{"formula": "reaction Rh(MeCp)(chd)* → Rh(MeCp)* + chd* on Rh(111) precovered with 5.7 NH per nm²", "case": "1.57 nm² cell, chd: 1,3-cyclohexadiene", "xc": "harmonic transition-state theory on rev-vdW-DF2", "remark": "this method missed its lab check on clean surfaces' barriers; DFT didn't follow the whole path; may be too fast, as any rise to the separated fragments isn't counted", "log10(kf/s⁻¹) at 200 °C": -1.4, "log10(kf/s⁻¹) at 300 °C": 1.2, "log10(kf/s⁻¹) at 400 °C": 3.0, "log10 γ (reaction probability per gas-phase collision with the surface, no blocking by the layer, 300 °C)": -9.3}
{"formula": "reaction MoCp2Cl2* + Zn* → MoCp2Cl* + ZnCl* on Mo(110) precovered with 14.3 Zn per nm²", "case": "1.75 nm² cell", "xc": "harmonic transition-state theory on optB88-vdW//rev-vdW-DF2", "remark": "the same calculation in rev-vdW-DF2 missed its lab check on clean surfaces' barriers; the path may rise further; only an estimate, as no saddle converged; may be too fast, as any rise to the separated fragments isn't counted", "log₁₀(k1/s⁻¹), forward step, per site with θ = 1 for each adsorbed reactant, T = 200 °C": 10.2, "log₁₀(k1/s⁻¹), forward step, per site with θ = 1 for each adsorbed reactant, T = 300 °C": 10.6, "log₁₀(k1/s⁻¹), forward step, per site with θ = 1 for each adsorbed reactant, T = 400 °C": 10.8}
{"formula": "SiH(CH3)3(ads) → Si(CH3)3(ads) + H(ads) on Me-amd-precovered (2.5 nm⁻²) Ir(111)", "case": "1.61 nm² cell, Me-amd: N,N'-dimethylacetamidinate", "xc": "harmonic transition-state theory on optB88-vdW//rev-vdW-DF2", "remark": "the same calculation in rev-vdW-DF2 missed its lab check on clean surfaces' barriers; the path may rise further; only an estimate, as no saddle converged; may be too fast, as any rise to the separated fragments isn't counted", "log10(kf/s⁻¹) at 200 °C": 11.9, "log10(kf/s⁻¹) at 300 °C": 12.0, "log10(kf/s⁻¹) at 400 °C": 12.1, "log10 γ (reaction probability per gas-phase collision with the surface, no blocking by the layer, 300 °C)": 0.0}
{"formula": "reaction Ru(PhEt)(chd)* → Ru(cyclo[CH2CHCHCHCHCH])(PhEt)* + H* on Ru(10-15) precovered with 5.9 CO per nm²", "case": "1.69 nm² cell, PhEt: ethylbenzene, chd: 1,3-cyclohexadiene", "xc": "harmonic transition-state theory on rev-vdW-DF2", "remark": "this method missed its lab check on clean surfaces' barriers; a bond is so stretched that an adsorbate may be little more than its pieces; an adsorbate's ring lies on the surface, and has nearly left its metal; may be too fast, as any rise to the separated fragments isn't counted", "log10(kf/s⁻¹) at 200 °C": 9.0, "log10(kf/s⁻¹) at 300 °C": 9.6, "log10(kf/s⁻¹) at 400 °C": 10.0}